formula & symmetry & case & theory & remark & result \\
\hline
wurtzite-type GaN & - & stress-free, single domain & DFT-HSE06 & - & stiffness tensor element c11 368 GPa; stiffness tensor element c12 134 GPa; stiffness tensor element c13 97 GPa; stiffness tensor element c33 401 GPa; stiffness tensor element c44 100 GPa \\
Nb + Ag system (two neutral atoms in free space) & - & lowest electronic state found, relative to the separated-atom limit & scalar-relativistic CCSD(T) & not checked against measurements & interaction energy at a separation of 0.45 Å 3811.1 eV; interaction energy at a separation of 0.5 Å 2787.5 eV; interaction energy at a separation of 0.6 Å 1597.4 eV; interaction energy at a separation of 0.7 Å 947.9 eV; interaction energy at a separation of 0.8 Å 557.0 eV; interaction energy at a separation of 0.9 Å 331.6 eV \\
oxygen interstitial (O_i) in a-In-Ga-Zn-O with In:Ga:Zn = 3:2:1 & - & charge -1, with O bonded to Ga at 1.89 Å, In at 2.26 Å & DFT-r2SCAN & a learned potential made the glass & Bader charge q_Bader of that O -0.79 e \\
As1 B1 & F-43m, no. 216 & 90° Shockley partials, Burgers vector 1/6⟨112⟩, line along ⟨110⟩, glide plane (111), core structure: glide set, with the double-period reconstruction, dipole array with cores 17 Å apart & DFT-r2SCAN & not checked against measurements & E_core (rc = b, mean of As and B cores) 0.257 eV/Å; average line energy of the As- and B-terminated dislocation cores, sum of core, elastic strain and fault terms 0.907 eV/Å; coefficient of ln(R/rc) in the elastic energy per unit length 0.298 eV/Å; excess volume per unit length, mean of the As and B cores 1.1 Å³/Å \\
Hf1 Si1 (011) surface & Pnma, no. 62 & outer planes as cut: Hf2/Si2/Si2/Hf2 at depths of 0.0/0.8/1.5/2.3 Å, axes: 6.9 × 3.8 × 5.2 Å & RPBE//rev-vdW-DF2 & not checked against measurements & specific surface energy 2.0 J m-2 \\
Al2 Pt1 & Fm-3m, no. 225 & Cl at a vacancy trap on the Pt sublattice, Pt vacancy creation plus Cl insertion beside 8 Al, chemical potentials set by Cl2 gas and pure platinum & PBEsol on rescaled r²SCAN geometries & not checked against measurements & solution energy without ZPE correction 1.91 eV; heat of solution with the ZPE correction calculated in r2SCAN 1.91 eV \\
beta-Ga2O3 & - & H_i-Si_Ga pair, charge 0, on the Ga site with 4 O at 1.84 to 1.87 Å, atom: Ga with 1 H at 1.74 Å and 4 O at 1.86 to 1.93 Å, 1.7 Å from the defect & DFT-r2SCAN & - & ground-state partial charge on gallium from Bader analysis 1.89 e; change in Ga Bader charge relative to the perfect crystal -0.02 e \\
amorphous indium zinc oxide with an atomic In:Zn ratio of 1:3 & - & O atom (bonded to 1 In and 3 Zn; 3.82 Å from the defect) at an O vacancy holding one H (charge -1; as H on metal; the missing O was bonded to 1 In and 3 Zn; nearest metals Zn at 2.0 Å, Zn at 2.1 Å, Zn at 2.4 Å, In at 2.5 Å and Zn at 3.1 Å) & DFT-r2SCAN & such values missed their lab check; a learned potential made the glass; it may ionize in a larger cell; metals trap two of the electrons, and in HSE06 such forms are almost never as stable as charge +1; includes a lasting rearrangement of the glass & ¹⁷O NMR quadrupolar coupling parameter C_Q 1.42 MHz; quadrupole asymmetry parameter η 0.16 \\
Ni(CH3N(CH2)CH2CH2N(CH3)CH3)Cl2/NiAl(110) (Al/Ni-terminated) & - & - & r²SCAN+rVV10//rev-vdW-DF2 & the same calculation in rev-vdW-DF2 missed its lab check; some starts fell apart, so it may be short-lived & formation energy referenced to solid Ni and gas-phase CH4, NH3, HCl and H2 3.99 eV \\
dried amorphous SiO2, with strained, exposed Si and 1.4 free OH per nm² & - & reaction Ru(tmm)(CO)3 → Ru(tmm)(CO)2* + CO (Ru(tmm)(CO)3 = tricarbonyl(trimethylenemethane)ruthenium), 1.45 nm² cell, gas at 10 Pa & transition-state theory on optB88-vdW//r²SCAN+rVV10 & r2SCAN+rVV10 missed its lab check on sticking probabilities; a lower path may exist; one patch of a glass that a learned potential made; the slab has a lower form; with estimated vibrations & common logarithm of the forward reaction rate coefficient (per second, from the adsorbed state) at 250 °C -4.8 \\
a-Al2O3 slab with 7.2 surface OH per nm² & - & reaction [C6H5S]* + Mo(CO)6 → [C6H5S]Mo(CO)5* + CO at a full inhibitor layer of benzenethiol (bound by PhSH + OH* → C6H5S* + H2O; 2.7 per nm²), less one molecule per cell,, surface cell area 1.11 nm² & ωB97M-V//r²SCAN+rVV10 & not checked against measurements; one patch of a glass that a learned potential made; the slab has a lower form & TS energy relative to separated reactants 0.26 eV; reaction barrier from the adsorbed state 0.98 eV; ΔE, separated reactants → adsorbed products -0.49 eV; energy of the separated products relative to the separated reactants -0.32 eV \\
monoclinic HfO2(001) slab confined between the (001) faces of two TaC electrodes & - & O atom (bonded to 2 Hf at 1.92 to 1.96 Å with an angle of 110°; 2.4 Å into the monoclinic HfO2(001) from the electrode's outer plane) in a stack & r²SCAN ΔSCF & atoms' shifts narrowly missed their lab check; one small model of the interface; the oxide's binding energies are probably too high & O 1s XPS peak position in binding energy (EF = 0, calibrated to one measured peak) 530.65 eV \\
In-Ga-Zn oxide (amorphous, 2:2:1 metal atomic ratio) & - & O atom (bonded to 1 In, 2 Ga and 1 Zn; 2.87 Å from the defect) at interstitial H (charge -1; as a hydroxyl; nearest metals Zn at 2.3 Å, Zn at 2.4 Å, Ga at 2.7 Å, Zn at 2.7 Å and Ga at 2.7 Å) & DFT-r2SCAN & such values missed their lab check; a learned potential made the glass; the structure isn't a minimum in HSE06; metals trap two of the electrons, and in HSE06 such forms are almost never as stable as charge +1 & ¹⁷O NMR quadrupolar coupling parameter C_Q 4.39 MHz; quadrupole asymmetry parameter η 0.49 \\
SiCl3CH3 adsorbed on the Mo(110) surface & - & - & r²SCAN+rVV10//rev-vdW-DF2 & the same calculation in rev-vdW-DF2 missed its lab check & adsorption energy E_ads (negative = bound) -0.80 eV; reaction energy of formation from gaseous CH4, SiH4, HCl and H2 -3.29 eV \\
elementary step CH2CHCH2O* + * → CH2CHCH2* + O* on Cu(111) & - & - & harmonic transition-state theory on r²SCAN+rVV10//rev-vdW-DF2 & the same calculation in rev-vdW-DF2 missed its lab check on barriers & log10 of the forward rate constant in s⁻¹ at 200 °C 4.5; log10 of the forward rate constant in s⁻¹ at 300 °C 6.0; log10 of the forward rate constant in s⁻¹ at 400 °C 7.1; log₁₀(k_−1/s⁻¹), reverse step, per site with θ = 1 for each reacting adsorbate, T = 300 °C 6.0 \\
AlMe2Cl adsorbed on hydroxylated monoclinic HfO2(001), with 7.6 bridging OH per nm² & - & molecularly adsorbed at 0.95 per nm² & rev-vdW-DF2//r²SCAN+rVV10 & not checked against measurements; counts from the monomer, though the vapour can be largely dimers & adsorption energy (negative if bound) -1.92 eV \\
amorphous Y2Si2O7 network & - & reaction Si-O + H2O → Si-OH + H-O of one molecule with one Si-O bond, at one 1.62 Å bond between the attacked Si (bonded to 4 O) and the leaving O (bonded to 1 Si and 2 Y, at 94° and 126° to the bond), selected for its low transition state & r²SCAN+rVV10 & a learned potential made the glass; other bonds change too; the attacked bond doesn't fully break & ZPE correction to the barrier measured from the separated reactants (free gas and empty glass) 0.09 eV; ΔZPE of reaction (vs. free molecule + bare glass) 0.14 eV \\
clean (0001) surface of Ru & - & reaction Cl* + H* → HCl (ligand's removal by adsorbed hydrogen; following HCl → Cl* + H*), 1.01 nm² supercell & r²SCAN+rVV10 & not checked against measurements & reaction energy including product desorption 2.62 eV; ΔE(ads. products), pre-desorption reaction energy 2.16 eV; ΔE_des of the gaseous product 0.46 eV \\
4H-SiC & P63mc, no. 186 & H_i-Cl_C pair, 4H polytype, charge -1, spin 1/2, on the hexagonal site of C, about C1 symmetry, nucleus: Si with 4 C at 1.89 to 1.91 Å and 1 Si at 2.64 Å, 2.64 Å from the atom with the most spin & DD-PBE0 on HSE06 geometries & rough, as it's sensitive to the k-mesh; the isotropic part lacks core polarization & isotropic HFCC of ²⁹Si -2.14 MHz; b(²⁹Si) (A∥ = a + 2b) -1.69 MHz \\
surface step WO2Cl2* + SiI3* → WO2Cl* + SiClI3* on the silicon-terminated (112) face of tetragonal WSi2 & - & - & rev-vdW-DF2 & this method missed its lab check; only an estimate, as no saddle converged; further bonds break past the saddle & ΔE‡ from the separately adsorbed reactants 1.15 eV \\
hydroxylated m-ZrO2(-111) with 4.5 × 10¹⁴ bridging OH/cm² & - & dichlorobis(cyclopentadienyl)hafnium adsorbed, surface cell area 1.33 nm² & optB88-vdW//r²SCAN+rVV10 & not checked against measurements; includes a rearrangement of the surface & energy change on adsorption of the intact molecule (negative if bound) -1.61 eV \\
gas-phase DEA reaction e⁻ + NiH → Ni + H⁻ & - & - & CCSD(T)//ωB97X-D3(BJ) & not checked against measurements & reaction threshold energy from thermochemistry at 0 K 2.16 eV \\
Si(100)-(2×1), with one H on each dimer atom & - & reaction Si-H* + Ru(PhEt)(Et-chd) → Si-Ru(PhEt)(Et-chd·H)* (Ru(PhEt)(Et-chd) = (1-ethyl-1,4-cyclohexadiene)(ethylbenzene)ruthenium), 1.18 nm² cell & HSE06-D3(BJ)//r²SCAN+rVV10 & not checked against measurements & reaction energy from the separated reactants to the adsorbed products, with the surface annealed -1.09 eV \\
N + Ag system (two neutral atoms in free space) & - & lowest electronic state found, relative to the separated-atom limit & scalar-relativistic MP2 & not checked against measurements & interaction energy at a separation of 0.15 Å 10782.9 eV; interaction energy at a separation of 0.2 Å 6312.9 eV; interaction energy at a separation of 0.25 Å 3941.0 eV; interaction energy at a separation of 0.3 Å 2572.9 eV; interaction energy at a separation of 0.35 Å 1756.6 eV; interaction energy at a separation of 0.4 Å 1250.0 eV \\
bare Ru(0001) versus methylated amorphous SiO2 (SiOCH model) with 2.8 Si-CH3 per nm² and 1.4 OH per nm² & - & initial uptake of bis(2,4-dimethylpentadienyl)ruthenium after the inhibitor (dimethylamino)trimethylsilane (100 Pa; a layer with a one-molecule gap in each cell wherever it stays, which leaves SiOCH with none), precursor pressure at the surface 10 Pa & transition-state theory on r²SCAN+rVV10 (no better than guessing on published processes) & this method missed its lab check on sticking probabilities; first steps on ideal surfaces, not a film's selectivity; one patch of a glass that a learned potential made; the slab may have a lower form; this approach missed its lab check on selectivity; uptake on Ru(0001) may be too high; uptake on SiOCH may be too low & log10 of the relative uptake rate on Ru(0001) versus SiOCH at 150 °C 10.8; log10 of the relative uptake rate on Ru(0001) versus SiOCH at 250 °C 9.5; log10 of the relative uptake rate on Ru(0001) versus SiOCH at 350 °C 8.7 \\
In-Ga-Zn oxide (amorphous, 1:2:1 metal atomic ratio) & - & O atom (bonded to 2 In, 1 Ga and 1 Zn; 3.50 Å from the defect) at an O vacancy holding one H (charge +1; as H on metal; the missing O was bonded to 2 In and 1 Ga; nearest metals In at 2.0 Å, In at 2.1 Å, Ga at 3.0 Å, In at 3.3 Å and Zn at 3.3 Å) & DFT-r2SCAN & not checked against measurements; a learned potential made the glass; without the cell's charged background, about 0.2 eV higher per unit of positive charge; with the core hole its sign may differ & initial-state ΔBE(O 1s) vs. the O mean in the defect-free film 0.03 eV; ΔEB(O 1s, initial state) with respect to the same site in the defect-free cell 0.02 eV \\
gas-phase ligand-exchange reaction SiH2Cl2 + BH3 → SiH3Cl + BH2Cl & - & - & ωB97M-V//ωB97X-D3(BJ) & not checked against measurements & enthalpy of reaction at 298 K -4.3 kJ mol⁻¹; Gibbs free energy of reaction at 100 °C and 1 bar -8.0 kJ mol⁻¹; Gibbs free energy of reaction at 200 °C and 1 bar -8.9 kJ mol⁻¹; Gibbs free energy of reaction at 300 °C and 1 bar -9.7 kJ mol⁻¹; Gibbs free energy of reaction at 400 °C and 1 bar -10.5 kJ mol⁻¹ \\
gaseous SF5Cl & - & name: chloropentafluorosulfur & PBE0-D3(BJ)//ωB97X-D3(BJ) & this method's mean absolute error is over its lab check's limit & adiabatic electron affinity (EA_a) 2.69 eV \\
AlN(10-10), with one OH on each top Al and one H on each top N, after replacing 6.5 OH per nm² by Cl & - & 0.93 nm² cell & r²SCAN+rVV10 & the starting surface has a lower form & surface-modification-induced change in vacuum level relative to the electrostatic potential at the slab center 1.59 eV \\
5-layer WS2 slab with the stacking sequence AbA-BcB-AbA-BaB-AbA & - & bottom-up stacking notation, uppercase anions & HSE06 on r²SCAN+rVV10 geometries & not checked against measurements & conduction band minimum at 0.53 of the way along Γ–K relative to the top vacuum level -3.824 eV; share of the CBM partial charge density in layer 1 from the bottom 4 %; share of the CBM partial charge density in layer 2 from the bottom 12 %; share of the CBM partial charge density in layer 3 from the bottom 33 %; share of the CBM partial charge density in layer 4 from the bottom 36 %; share of the CBM partial charge density in layer 5 from the bottom 14 % \\
aqueous half-reaction [SnCl2(H2O)4]²⁺ + 2 e⁻ ⇌ [SnCl2(H2O)2] + 2 H2O & - & - & r²SCAN-D4/SMD//B3LYP-D4 with 12 explicit outer waters & the method's mean absolute error on like measurements is 0.30 V & E⁰ vs. standard hydrogen electrode 0.08 V \\
Mo single atom on defective free-standing 1H-WSe2 monolayer with a seven-atom vacancy (1 W + its 6 Se neighbours) & - & - & HSE06+rVV10 on r²SCAN+rVV10 geometries & the same calculation in r2SCAN+rVV10 missed its lab check; the empty opening is metastable & maximum binding energy over all sites, relative to the free atom (positive = bound) 5.81 eV; transition-state energy relative to the isolated atom, for passage through the sheet -5.67 eV; energy change from an adatom on the pristine sheet to the most stable site -5.05 eV; saddle-point energy for permeation through the sheet, relative to an adatom on the pristine sheet -4.92 eV \\